Cd₃Hg₃S₂Te₄ in Pm, Se_{Te} (site 2 of 4), 1 in 8; DFT-r2SCAN; calculated energy gap between occupied and unoccupied states 0.000 eV
In₈P₇Sb in R3m, V_{In}⁰ (site 7 of 8), 48-atom cell; DFT-HSE06; calculated energy gap between occupied and unoccupied states 0.000 eV
SnGeSi₁₀ in Pmm2, Pb_{Si} (site 8 of 10), 1 in 20; AM05; calculated energy gap between occupied and unoccupied states 0.000 eV
Ag₂ZnGeTe₄ in I-4, Bi_{Te}, 1 in 16; DFT (LDA); calculated energy gap between occupied and unoccupied states 0.000 eV
Sr₃Ca₃As₄P₂ in P-62m, V_{P}⁰, 36-atom cell; DFT-PBEsol; calculated energy gap between occupied and unoccupied states 0.000 eV
beta-Si3N4 in P63/m, Nb substituting for Si, 1 in 18; DSH; calculated energy gap between occupied and unoccupied states 3.305 eV; total spin magnetic moment of the cell 1 μ_B; largest on-site spin moment 0.743 μ_B
Mg₄NiB₁₅ in Cm, middle pair; DFT-r2SCAN; calculated energy gap between occupied and unoccupied states 0.000 eV
ZnTe in P6₄22, Zr_{Zn}, 1 in 12; vdW-DF2 (remark: doubtful: the moment doesn't fit the electron count, so bands are partly filled on this k-mesh); calculated energy gap between occupied and unoccupied states 0.000 eV
MoOCl₄ in I4, N_{O}, 1 in 4; r2SCAN+rVV10 (remark: doubtful: the cell's symmetry or starting geometry may have kept it from a lower structure); calculated energy gap between occupied and unoccupied states 0.000 eV
LiSeAsS in Cm, Si substituting for As, 12.5% Si; DFT-HSE06; calculated energy gap between occupied and unoccupied states 0.000 eV
CuAuF₅ in C2/c; DFT-PBEsol; calculated energy gap between occupied and unoccupied states 0.000 eV
C in R-3m, S substituting for C (site 1 of 2), 6.25% S; DFT-HSE06; calculated energy gap between occupied and unoccupied states 0.000 eV
Zn2Sn2PAs3 in C2, Si substituting for P, 1 in 4; SCAN+rVV10; calculated energy gap between occupied and unoccupied states 0.000 eV
CuGa3As2Se2 in P-4m2, S substituting for As, 1 in 8; DFT-PBEsol; calculated energy gap between occupied and unoccupied states 0.000 eV
Chevrel-phase Mo₃Te₄, Au_{Mo}, 1 in 12; optB88-vdW; calculated energy gap between occupied and unoccupied states 0.000 eV
chalcopyrite AgInS2 in I-42d, Ga substituting for Ag, 1 in 8; MS-PBEl; calculated energy gap between occupied and unoccupied states 0.117 eV
Ni₂GeO₄ in Fd-3m, Cl_{O}, 1 in 32; MS-B86bl; calculated energy gap between occupied and unoccupied states 0.000 eV
FrHPo in Amm2; mBEEF; calculated energy gap between occupied and unoccupied states 0.000 eV
ScRhZn₄ in F-43m, Nb_{Sc}, 1 in 4; DD-r2SCANH; calculated energy gap between occupied and unoccupied states 0.000 eV; total spin magnetic moment of the cell 2 μ_B; largest on-site spin moment 1.225 μ_B
BaWO₄ in C2/c, Ge_{W}, 1 in 4; DD-RSH-CAM; calculated energy gap between occupied and unoccupied states 5.082 eV; total spin magnetic moment of the cell 2 μ_B; largest on-site spin moment 0.829 μ_B
Cu3V2O8 in P21/c; B3PW91 (remark: not the ground state); calculated energy gap between occupied and unoccupied states 2.589 eV; largest on-site spin moment 0.712 μ_B
trigonal LiNbO₃, H_{O}, 1 in 24; DFT-r2SCAN; calculated energy gap between occupied and unoccupied states 0.000 eV
rocksalt SnSe, Br_{Se}, 1 in 16; DFT (LDA); calculated energy gap between occupied and unoccupied states 0.000 eV
MgZn₃W₄O₁₆ in P2, Mgᵢ⁰, 24-atom cell; M08-HX; calculated energy gap between occupied and unoccupied states 4.355 eV; total spin magnetic moment of the cell 0.000 μ_B; largest on-site spin moment 0.816 μ_B
Zr₂Sn₂S₃Se₅ in P3m1, Te_{Se} (site 2 of 5), 1 in 20; rVV10; calculated energy gap between occupied and unoccupied states 0.106 eV
Cs₄NiAs₂ in R-3m; WC; calculated energy gap between occupied and unoccupied states 0.364 eV
Cd3Hg3S5Te in P3m1, Ga substituting for Hg (site 3 of 3), 1 in 9; SCAN+rVV10; calculated energy gap between occupied and unoccupied states 0.000 eV
In₄Al₄PAs₇ in R3m, V_{Al}⁰ (site 3 of 4), 48-atom cell; DFT-r2SCAN (remark: doubtful: the moment doesn't fit the electron count, so bands are partly filled on this k-mesh); calculated energy gap between occupied and unoccupied states 0.000 eV
AsTe2 in C2/m, Br substituting for Te (3-fold site), 1 in 24; DFT-HSE06 (remark: doubtful: the cells may differ in a second way, such as a distortion that only some of them made, so their differences needn't come from the stated change); calculated energy gap between occupied and unoccupied states 0.000 eV
Zn2SiO4 in I-42d, Na substituting for Si, 1 in 6; LC-ωPBE; calculated energy gap between occupied and unoccupied states 0.000 eV; total spin magnetic moment of the cell 3 μ_B; largest on-site spin moment 0.629 μ_B
H2MnSeO5 in C2/c, neutral Mn vacancy, 36-atom cell; DFT-HSE06 (remark: not the ground state); calculated energy gap between occupied and unoccupied states 1.481 eV; total spin magnetic moment of the cell 13 μ_B; largest on-site spin moment 4.593 μ_B
GaAl6P4As3 in R3m, neutral H interstitial, 42-atom cell; M08-SO; calculated energy gap between occupied and unoccupied states 0.000 eV